{"formula": "baddeleyite (ZrO2)", "case": "Cl(O)–Y(Zr), charge +1, spin 1/2, on the O site with 3 Zr at a mean 2.09 Å, about C1 symmetry, nucleus: Y with 6 O at 2.17 to 2.36 Å and 1 Cl at 2.74 Å, part of the defect, 3.76 Å from the atom with the most spin", "xc": "DD-PBE0 on HSE06 geometries", "remark": "this charge is never the stable one; the isotropic part lacks core polarization", "A_iso(⁸⁹Y) [MHz]": 0.31, "A_dip(⁸⁹Y) (A∥ = A_iso + 2A_dip) [MHz]": -0.05}
{"formula": "cubic Y2O3", "sg": "Ia-3", "case": "Si(Y)–V(Y), charge -1, spin 1/2, on the Y site with 6 O at a mean 2.28 Å and the Y site with 6 O at a mean 2.28 Å, about C1 symmetry, nucleus: Y with 6 O at 2.20 to 2.55 Å, 2.21 Å from the atom with the most spin", "xc": "DD-PBE0 on HSE06 geometries", "remark": "this charge is never the stable one; the isotropic part lacks core polarization", "A_iso(⁸⁹Y) [MHz]": 8.41, "A_dip(⁸⁹Y) (A∥ = A_iso + 2A_dip) [MHz]": -0.32}
{"formula": "alpha-Al2O3", "case": "Cl(O)–Y(Al), charge +2, spin 1/2, about C1 symmetry, nucleus: Y with 9 O at 2.07 to 3.01 Å and 1 Cl at 2.55 Å, part of the defect, 4.1 Å from the atom with the most spin", "xc": "DD-PBE0 on HSE06 geometries", "remark": "the isotropic part lacks core polarization", "A_iso(⁸⁹Y) [MHz]": -9.10, "A_dip(⁸⁹Y) (A∥ = A_iso + 2A_dip) [MHz]": -2.59}
{"formula": "HfZrO4", "sg": "Pc", "case": "La on Hf's site next to Y on Zr's site, polar orthorhombic phase, Hf and Zr in alternate (001) planes, charge -1, spin 1/2, about C1 symmetry, nucleus: Y with 7 O at 2.16 to 2.37 Å, part of the defect, 6.97 Å from the atom with the most spin", "xc": "DFT-HSE06", "remark": "this charge is never the stable one; the defect's images may have set the spin's place; the isotropic part lacks core polarization", "A_iso(⁸⁹Y) [MHz]": 0.09, "A_dip(⁸⁹Y) (A∥ = A_iso + 2A_dip) [MHz]": -0.02}
{"formula": "HfSiO4", "sg": "I41/amd", "case": "Ti on Hf's site next to Y on Hf's site, charge 0, spin 1/2, about C1 symmetry, nucleus: Y with 8 O at 2.20 to 2.43 Å, part of the defect, 2.33 Å from the atom with the most spin", "xc": "PBEsol on HSE06 geometries", "remark": "the isotropic part lacks core polarization", "A_iso(⁸⁹Y) [MHz]": 1.21, "A_dip(⁸⁹Y) (A∥ = A_iso + 2A_dip) [MHz]": -0.58}